Calculated properties

PBEsol predicts that Si: silicon with 1 As and 1 Sb added, and 3 Si removed, in charge state −1, structure a7e9be has an E_rel (start = 0) of -0.48 eV.